Calculated properties

With r2SCAN + SOC, we obtain for CaRu2As2 (I4/mmm) (r2SCAN structure) an a-axis ρ₀λ figure of merit in the constant-mean-free-path approximation of 25.4 ×10⁻¹⁶ Ω m², a resistivity–mean free path product for transport along c, constant-λ approximation of 15.5 ×10⁻¹⁶ Ω m² and a resistivity times electron mean free path (same λ for all states, from the directional mean of the conductivity) of 21.0 ×10⁻¹⁶ Ω m².
Calculations on monoclinic La4C5Cl2 (No. 12) (structure optimized with r2SCAN, axes chosen so that a > c > b) with GGA-PBEsol yield a resistivity times electron mean free path (same λ for all states, from the directional mean of the conductivity) of 29.2 ×10⁻¹⁶ Ω m².
Calculations on hexagonal Hf3Cu4Si2 (No. 189) (r2SCAN-relaxed structure) with r²SCAN yield an a-axis ρ₀λ figure of merit in the constant-mean-free-path approximation of 27.6 ×10⁻¹⁶ Ω m², a resistivity–mean free path product for transport along c, constant-λ approximation of 26.3 ×10⁻¹⁶ Ω m² and a resistivity times electron mean free path (same λ for all states, from the directional mean of the conductivity) of 27.1 ×10⁻¹⁶ Ω m².
With r2SCAN + SOC, we obtain for Zr4Al3 (P6/mmm) (remark: not checked against measurements) an a-axis ρ₀λ figure of merit in the constant-mean-free-path approximation of 21.9 ×10⁻¹⁶ Ω m², a resistivity–mean free path product for transport along c, constant-λ approximation of 12.2 ×10⁻¹⁶ Ω m² and an orientation-averaged ρ₀λ figure of merit in the constant-mean-free-path approximation of 17.3 ×10⁻¹⁶ Ω m².
With LAK, we obtain for Sr10Al4Si6O (Immm) (r2SCAN structure, axes a < b < c) an a-axis ρ₀λ figure of merit in the constant-mean-free-path approximation of 40.1 ×10⁻¹⁶ Ω m², a product of bulk resistivity and electron mean free path for current along b, with constant mean free path of 2980 ×10⁻¹⁶ Ω m², a resistivity–mean free path product for transport along c, constant-λ approximation of 2320 ×10⁻¹⁶ Ω m² and a resistivity times electron mean free path (same λ for all states, from the directional mean of the conductivity) of 117 ×10⁻¹⁶ Ω m².
Calculations on tetragonal YPd5Al2 (No. 139) (r2SCAN-relaxed structure) with LAK yield an a-axis ρ₀λ figure of merit in the constant-mean-free-path approximation of 17.0 ×10⁻¹⁶ Ω m², a resistivity–mean free path product for transport along c, constant-λ approximation of 37.0 ×10⁻¹⁶ Ω m² and a resistivity times electron mean free path (same λ for all states, from the directional mean of the conductivity) of 20.7 ×10⁻¹⁶ Ω m².
With GGA-PBEsol, we obtain for cubic Zr3Au2Al (No. 227) (r2SCAN-relaxed structure) a product of bulk resistivity and electron mean free path, ρ₀λ, for constant mean free path of 29.0 ×10⁻¹⁶ Ω m².
Calculations on Cu3Au-type NaPb3 (r2SCAN-relaxed structure) with r²SCAN yield a product of bulk resistivity and electron mean free path, ρ₀λ, for constant mean free path of 10.1 ×10⁻¹⁶ Ω m².
Calculations on tetragonal ZrTiAs (No. 139) (r2SCAN-relaxed structure) with r²SCAN yield an a-axis ρ₀λ figure of merit in the constant-mean-free-path approximation of 13.1 ×10⁻¹⁶ Ω m², a resistivity–mean free path product for transport along c, constant-λ approximation of 54.1 ×10⁻¹⁶ Ω m² and a resistivity times electron mean free path (same λ for all states, from the directional mean of the conductivity) of 17.6 ×10⁻¹⁶ Ω m².
With GGA-PBEsol, we obtain for δ-Ga (r2SCAN-relaxed structure) an a-axis ρ₀λ figure of merit in the constant-mean-free-path approximation of 10.6 ×10⁻¹⁶ Ω m², a resistivity–mean free path product for transport along c, constant-λ approximation of 9.99 ×10⁻¹⁶ Ω m² and a resistivity times electron mean free path (same λ for all states, from the directional mean of the conductivity) of 10.4 ×10⁻¹⁶ Ω m².
With HSE06, we obtain for YPd (Cmcm) (r2SCAN structure, axes a < c < b) an a-axis ρ₀λ figure of merit in the constant-mean-free-path approximation of 12.8 ×10⁻¹⁶ Ω m², a product of bulk resistivity and electron mean free path for current along b, with constant mean free path of 23.0 ×10⁻¹⁶ Ω m², a resistivity–mean free path product for transport along c, constant-λ approximation of 8.65 ×10⁻¹⁶ Ω m² and a resistivity times electron mean free path (same λ for all states, from the directional mean of the conductivity) of 12.6 ×10⁻¹⁶ Ω m².
With HSE06, we obtain for hexagonal LaPtIn (No. 189) (r2SCAN-relaxed structure) an a-axis ρ₀λ figure of merit in the constant-mean-free-path approximation of 25.3 ×10⁻¹⁶ Ω m², a resistivity–mean free path product for transport along c, constant-λ approximation of 11.9 ×10⁻¹⁶ Ω m² and a resistivity times electron mean free path (same λ for all states, from the directional mean of the conductivity) of 18.4 ×10⁻¹⁶ Ω m².
Calculations on hexagonal BaNi2Al9 (No. 191) (r2SCAN-relaxed structure) with LAK yield an a-axis ρ₀λ figure of merit in the constant-mean-free-path approximation of 20.6 ×10⁻¹⁶ Ω m², a resistivity–mean free path product for transport along c, constant-λ approximation of 16.4 ×10⁻¹⁶ Ω m² and a resistivity times electron mean free path (same λ for all states, from the directional mean of the conductivity) of 19.0 ×10⁻¹⁶ Ω m².
With LAK, we obtain for Pt3Al (P4/mbm) (r2SCAN structure) an a-axis ρ₀λ figure of merit in the constant-mean-free-path approximation of 12.6 ×10⁻¹⁶ Ω m², a resistivity–mean free path product for transport along c, constant-λ approximation of 19.2 ×10⁻¹⁶ Ω m² and a resistivity times electron mean free path (same λ for all states, from the directional mean of the conductivity) of 14.3 ×10⁻¹⁶ Ω m².
Calculations on C15 LaNi2 (Fd-3m) (r2SCAN structure) with HSE06 yield a product of bulk resistivity and electron mean free path, ρ₀λ, for constant mean free path of 15.7 ×10⁻¹⁶ Ω m².
Calculations on ThSi2-type BaGe2 (r2SCAN-relaxed structure) with HSE06 yield an a-axis ρ₀λ figure of merit in the constant-mean-free-path approximation of 29.0 ×10⁻¹⁶ Ω m², a resistivity–mean free path product for transport along c, constant-λ approximation of 47.3 ×10⁻¹⁶ Ω m² and a resistivity times electron mean free path (same λ for all states, from the directional mean of the conductivity) of 33.3 ×10⁻¹⁶ Ω m².
With LAK, we obtain for Rb (Im-3m) (r2SCAN structure) a product of bulk resistivity and electron mean free path, ρ₀λ, for constant mean free path of 26.4 ×10⁻¹⁶ Ω m².
With r²SCAN, we obtain for hexagonal CaPd5 (No. 191) (remark: not checked against measurements) an a-axis ρ₀λ figure of merit in the constant-mean-free-path approximation of 12.3 ×10⁻¹⁶ Ω m², a resistivity–mean free path product for transport along c, constant-λ approximation of 6.69 ×10⁻¹⁶ Ω m² and an orientation-averaged ρ₀λ figure of merit in the constant-mean-free-path approximation of 9.60 ×10⁻¹⁶ Ω m².
With r2SCAN + SOC, we obtain for YGa2 (P6/mmm) (r2SCAN structure) (remark: the lattice has imaginary phonons at 295 K in one or more functionals) an a-axis ρ₀λ figure of merit in the constant-mean-free-path approximation of 14.5 ×10⁻¹⁶ Ω m², a resistivity–mean free path product for transport along c, constant-λ approximation of 18.8 ×10⁻¹⁶ Ω m² and a resistivity times electron mean free path (same λ for all states, from the directional mean of the conductivity) of 15.7 ×10⁻¹⁶ Ω m².
Calculations on orthorhombic LaAu (No. 62) (structure optimized with r2SCAN, axes chosen so that a > c > b) with HSE06 yield an a-axis ρ₀λ figure of merit in the constant-mean-free-path approximation of 27.4 ×10⁻¹⁶ Ω m², a product of bulk resistivity and electron mean free path for current along b, with constant mean free path of 31.4 ×10⁻¹⁶ Ω m², a resistivity–mean free path product for transport along c, constant-λ approximation of 24.0 ×10⁻¹⁶ Ω m² and a resistivity times electron mean free path (same λ for all states, from the directional mean of the conductivity) of 27.3 ×10⁻¹⁶ Ω m².
With r²SCAN, we obtain for orthorhombic Ca5Ir (No. 62) (r2SCAN-optimized geometry with lattice parameters c < a < b) an a-axis ρ₀λ figure of merit in the constant-mean-free-path approximation of 29.7 ×10⁻¹⁶ Ω m², a product of bulk resistivity and electron mean free path for current along b, with constant mean free path of 31.5 ×10⁻¹⁶ Ω m², a resistivity–mean free path product for transport along c, constant-λ approximation of 29.1 ×10⁻¹⁶ Ω m² and a resistivity times electron mean free path (same λ for all states, from the directional mean of the conductivity) of 30.1 ×10⁻¹⁶ Ω m².
Calculations on tetragonal Li2AuSn2 (No. 141) (r2SCAN-relaxed structure) with GGA-PBEsol yield an a-axis ρ₀λ figure of merit in the constant-mean-free-path approximation of 16.8 ×10⁻¹⁶ Ω m², a resistivity–mean free path product for transport along c, constant-λ approximation of 23.9 ×10⁻¹⁶ Ω m² and a resistivity times electron mean free path (same λ for all states, from the directional mean of the conductivity) of 18.6 ×10⁻¹⁶ Ω m².
Calculations on orthorhombic Zr3NiO (No. 63) (r²SCAN meta-GGA geometry, axes labelled b, c, a from longest to shortest) with LAK yield an a-axis ρ₀λ figure of merit in the constant-mean-free-path approximation of 12.5 ×10⁻¹⁶ Ω m², a product of bulk resistivity and electron mean free path for current along b, with constant mean free path of 19.7 ×10⁻¹⁶ Ω m², a resistivity–mean free path product for transport along c, constant-λ approximation of 17.7 ×10⁻¹⁶ Ω m² and a resistivity times electron mean free path (same λ for all states, from the directional mean of the conductivity) of 16.0 ×10⁻¹⁶ Ω m².
With HSE06, we obtain for hexagonal InNbS2 (No. 187) (r2SCAN-relaxed structure) an a-axis ρ₀λ figure of merit in the constant-mean-free-path approximation of 20.8 ×10⁻¹⁶ Ω m², a resistivity–mean free path product for transport along c, constant-λ approximation of 43.7 ×10⁻¹⁶ Ω m² and a resistivity times electron mean free path (same λ for all states, from the directional mean of the conductivity) of 25.2 ×10⁻¹⁶ Ω m².
With LAK, we obtain for cubic LiIrAl2 (No. 225) (r2SCAN-relaxed structure) a product of bulk resistivity and electron mean free path, ρ₀λ, for constant mean free path of 8.45 ×10⁻¹⁶ Ω m².
With r2SCAN + SOC, we obtain for ScNi2Si2 (I4/mmm) (remark: not checked against measurements) an a-axis ρ₀λ figure of merit in the constant-mean-free-path approximation of 11.4 ×10⁻¹⁶ Ω m², a resistivity–mean free path product for transport along c, constant-λ approximation of 6.56 ×10⁻¹⁶ Ω m² and an orientation-averaged ρ₀λ figure of merit in the constant-mean-free-path approximation of 9.14 ×10⁻¹⁶ Ω m².
Calculations on trigonal NiCuSb2 (No. 164) (r2SCAN-relaxed structure) with r²SCAN yield an a-axis ρ₀λ figure of merit in the constant-mean-free-path approximation of 10.3 ×10⁻¹⁶ Ω m², a resistivity–mean free path product for transport along c, constant-λ approximation of 15.6 ×10⁻¹⁶ Ω m² and a resistivity times electron mean free path (same λ for all states, from the directional mean of the conductivity) of 11.6 ×10⁻¹⁶ Ω m².
With r²SCAN, we obtain for tetragonal LaNiAsO (No. 129) (r2SCAN-relaxed structure) an a-axis ρ₀λ figure of merit in the constant-mean-free-path approximation of 11.6 ×10⁻¹⁶ Ω m², a resistivity–mean free path product for transport along c, constant-λ approximation of 1940 ×10⁻¹⁶ Ω m² and a resistivity times electron mean free path (same λ for all states, from the directional mean of the conductivity) of 17.3 ×10⁻¹⁶ Ω m².
Calculations on 3R-Nb2CS2 (r2SCAN-relaxed structure) with GGA-PBEsol (remark: without dispersion, so weakly bound layers or chains may lie too far apart) yield an a-axis ρ₀λ figure of merit in the constant-mean-free-path approximation of 14.0 ×10⁻¹⁶ Ω m², a resistivity–mean free path product for transport along c, constant-λ approximation of 147 ×10⁻¹⁶ Ω m² and a resistivity times electron mean free path (same λ for all states, from the directional mean of the conductivity) of 20.0 ×10⁻¹⁶ Ω m².
Calculations on B2 AuZn (r2SCAN-relaxed structure) with HSE06 (remark: the lattice has imaginary phonons at 295 K in one or more functionals) yield a product of bulk resistivity and electron mean free path, ρ₀λ, for constant mean free path of 8.32 ×10⁻¹⁶ Ω m².
Calculations on orthorhombic LiSr2Ge3 (No. 58) (r2SCAN-optimized geometry with lattice parameters c < a < b) with GGA-PBEsol yield an a-axis ρ₀λ figure of merit in the constant-mean-free-path approximation of 79.8 ×10⁻¹⁶ Ω m², a product of bulk resistivity and electron mean free path for current along b, with constant mean free path of 970 ×10⁻¹⁶ Ω m², a resistivity–mean free path product for transport along c, constant-λ approximation of 20.1 ×10⁻¹⁶ Ω m² and a resistivity times electron mean free path (same λ for all states, from the directional mean of the conductivity) of 47.4 ×10⁻¹⁶ Ω m².
With r²SCAN, we obtain for orthorhombic BaRh3Pb6 (No. 63) (r2SCAN-optimized geometry with lattice parameters c < a < b) an a-axis ρ₀λ figure of merit in the constant-mean-free-path approximation of 27.0 ×10⁻¹⁶ Ω m², a product of bulk resistivity and electron mean free path for current along b, with constant mean free path of 135 ×10⁻¹⁶ Ω m², a resistivity–mean free path product for transport along c, constant-λ approximation of 14.0 ×10⁻¹⁶ Ω m² and a resistivity times electron mean free path (same λ for all states, from the directional mean of the conductivity) of 25.9 ×10⁻¹⁶ Ω m².